{"formula": "tetragonal Ru₂Al₃", "sg": "I4/mmm", "case": "solute Nb atoms, element-rich limits at μi = μi(pure element) or where a vacancy formation energy reaches zero, other compounds neglected", "xc": "RPBE on r2SCAN geometries", "remark": "the same calculation in r2SCAN missed its lab check; this route is in doubt", "equilibrium activation energy of diffusion by Ru vacancies, from its most stable site (Ru-rich) [eV]": 7.72, "equilibrium activation energy of diffusion by Al vacancies, from its most stable site (Ru-rich) [eV]": 2.79, "equilibrium activation energy of diffusion by Ru vacancies, from its most stable site (Al-rich) [eV]": 3.39, "equilibrium activation energy of diffusion by Al vacancies, from its most stable site (Al-rich) [eV]": 4.07}